| Compound | Symmetry | Case | Method | Remark | Result |
|---|---|---|---|---|---|
| HfCuSiAs | P4/nmm | - | r2SCAN meta-GGA | - | compliances at 0 K (S11 + S12) 3.90 1/TPa; compliances at 0 K (S13) -1.88 1/TPa; compliances at 0 K (S33) 7.29 1/TPa |
| skutterudite Sn3Ir2Te3 | - | - | r2SCAN and r2SCAN+rVV10 | - | electronic permittivity 16.1; ionic permittivity 6.15; refractive index 4.01; birefringence 0.006; reflectance below the gap 0.361; electronic polarisability 40.9 Å³ per formula unit |
| PbBi2Nb2O9 | I4/mmm | - | r2SCAN meta-GGA | has imaginary modes; without LO-TO splitting | highest zone-center phonon 787 cm⁻¹ |
| Ba2ZnSbAs | P21/m | - | r2SCAN and r2SCAN+rVV10 | - | static dielectric constant 18.8 |
| Nd2NiMnO6 double perovskite | - | - | r2SCAN+U | - | isochoric specific heat at 298 K 0.392 J/(g K) |
| Cs6K3GaSb4 | P63/mmc | - | r2SCAN+rVV10 | - | rms displacement at 298 K (Sb, c) 0.155 Å; rms displacement at 298 K (Sb, perpendicular to c) 0.137 Å |
| CuMgRhF6 | P42nm | - | r2SCAN meta-GGA | signs depend on the cell's orientation | piezoelectric stress coefficient (e15) -0.47 C/m²; piezoelectric stress coefficient (e31) 0.03 C/m²; piezoelectric stress coefficient (e33) 0.48 C/m² |
| alpha-KHoW2O8 | - | - | r2SCAN meta-GGA | - | rms displacement at 298 K (K, a) 0.126 Å; rms displacement at 298 K (K, b) 0.117 Å; rms displacement at 298 K (K, c) 0.127 Å; rms displacement at 298 K (Ho, a) 0.081 Å; rms displacement at 298 K (Ho, b) 0.063 Å; rms displacement at 298 K (Ho, c) 0.068 Å |
| brannerite-type ZnV2O6 | C2/m | - | r2SCAN meta-GGA | - | spontaneous polarisation 0.0 μC/cm² |
| LT-ZrMo2O8 | - | - | r2SCAN meta-GGA | signs depend on the cell's orientation | piezoelectric strain coefficient (d15) 16.5 pC/N; piezoelectric strain coefficient (d24) 1.4 pC/N; piezoelectric strain coefficient (d31) 2.8 pC/N; piezoelectric strain coefficient (d32) 0.3 pC/N; piezoelectric strain coefficient (d33) 3.6 pC/N |
| ZnMoO4 | P21/c | at 300 K | r2SCAN meta-GGA | - | lattice thermal conductivity 1.7 W/(m K); isotopically pure lattice thermal conductivity 1.7 W/(m K); lattice thermal conductivity in 100 nm grains 1.5 W/(m K); lattice thermal diffusivity 0.76 mm²/s; isochoric heat capacity 2.24 MJ/(m³ K); heat capacity weighted anharmonic linewidth percent of frequency 4.6 |
| Al2SbAs | P-4m2 | - | r2SCAN+rVV10 | - | rms displacement along one axis at 0 K (Al) 0.053 Å; rms displacement along one axis at 0 K (Sb) 0.038 Å; rms displacement along one axis at 0 K (As) 0.042 Å |
| monoclinic Cu2SiS3 | - | - | r2SCAN meta-GGA | - | band gap's slope at 300 K (by vibrations at a fixed lattice) -0.37 meV/K; band gap's zero point shift (by vibrations at a fixed lattice) -109 meV; band gap's shift at 300 K (by vibrations at a fixed lattice) -171 meV |
| wurtzite BeSe | - | hole-type charge carriers | r2SCAN+SOC | - | Seebeck coefficient at 300 K (doping 1e+18 per cm³) 432 μV/K; Seebeck coefficient at 300 K (doping 1e+19 per cm³) 244 μV/K; Seebeck coefficient at 300 K (doping 1e+20 per cm³) 112 μV/K; Seebeck coefficient at 300 K (doping 1e+21 per cm³) 34 μV/K |
| alpha-TiNI | - | hole-type charge carriers | r2SCAN+SOC | The undoped crystal's own electrons and holes change the coefficient by 10 μV/K or more up to 10¹⁹ per cm³ at 300 K, up to 10²⁰ at 600 K and up to 10²⁰ at 900 K, and the second set's often at heavier doping and lower temperature too. Those values, of which some even have their sign reversed, hang on the gap, and on giving electrons and holes the same relaxation time. r2SCAN usually makes a gap too narrow. HSE06 gives these bands a gap of 0.47 eV | Seebeck coefficient at 900 K (doping 1e+18 per cm³) 26 μV/K; Seebeck coefficient at 900 K (doping 1e+19 per cm³) 43 μV/K; Seebeck coefficient at 900 K (doping 1e+20 per cm³) 163 μV/K; Seebeck coefficient at 900 K (doping 1e+21 per cm³) 151 μV/K |
| Cu2HgSnTeSe3 | Cm | conduction electrons | r2SCAN+SOC | The undoped crystal's own electrons and holes change the coefficient by 10 μV/K or more up to 10¹⁹ per cm³ at 300 K, up to 10¹⁹ at 600 K and up to 10²⁰ at 900 K, and the second set's often at heavier doping and lower temperature too. Those values hang on the overlap, and on giving electrons and holes the same relaxation time. r2SCAN can close a real gap | Seebeck coefficient at 600 K (doping 1e+18 per cm³) -42 μV/K; Seebeck coefficient at 600 K (doping 1e+19 per cm³) -56 μV/K; Seebeck coefficient at 600 K (doping 1e+20 per cm³) -85 μV/K |
| Gd(SO4)(OH) | P21/c | at 300 K | r2SCAN meta-GGA | - | lattice thermal conductivity within one 100 nm grain (a) 2.3 W/(m K); lattice thermal conductivity within one 100 nm grain (b) 1.6 W/(m K); lattice thermal conductivity within one 100 nm grain (c) 1.8 W/(m K) |
| TaMnCoAl | F-43m | electrons | HSE06+SOC | - | Seebeck coefficient at 900 K (doping 1e+18 per cm³) -809 μV/K; Seebeck coefficient at 900 K (doping 1e+19 per cm³) -665 μV/K; Seebeck coefficient at 900 K (doping 1e+20 per cm³) -468 μV/K; Seebeck coefficient at 900 K (doping 1e+21 per cm³) -281 μV/K |
| Sn3As4 | P-43m | - | r2SCAN+rVV10 and r2SCAN | - | strongest infrared line 227 cm-1; strongest infrared line's intensity 786 km/mol; total infrared intensity 985 km/mol; highest polar longitudinal frequency 237 cm-1 |
| Sr6GaN5 | P63/mcm | at 600 K | r2SCAN meta-GGA | - | cubic forces at classical thermal displacements percent of harmonic 26; four phonon percent of heat carrying phonons scattering 15; tunnelling percent of conductivity 24 |
| RbZn4(BO3)3 | P2/c | hole-type charge carriers | r2SCAN+SOC | - | Seebeck coefficient at 900 K (doping 1e+18 per cm³) 792 μV/K; Seebeck coefficient at 900 K (doping 1e+19 per cm³) 594 μV/K; Seebeck coefficient at 900 K (doping 1e+20 per cm³) 395 μV/K; Seebeck coefficient at 900 K (doping 1e+21 per cm³) 190 μV/K |
| Ni3VO4(AsO4) | C2/m | at 300 K | r2SCAN+U | - | lattice thermal conductivity 13 W/(m K); isotopically pure lattice thermal conductivity 13 W/(m K); lattice thermal conductivity in 100 nm grains 6.9 W/(m K); lattice thermal diffusivity 4.5 mm²/s; isochoric heat capacity 2.87 MJ/(m³ K); heat capacity weighted anharmonic linewidth percent of frequency 1.4 |
| Tl2V8O21 | C2/m | - | HSE06 hybrid DFT | - | electronic permittivity 5.07; refractive index 2.25; birefringence 0.339; reflectance below the gap 0.148; electronic polarisability 55.8 Å³ per formula unit |
| oxide argyrodite Li6O(PO4)Br | - | - | r2SCAN meta-GGA | without LO-TO splitting | highest zone-center phonon 1033 cm⁻¹ |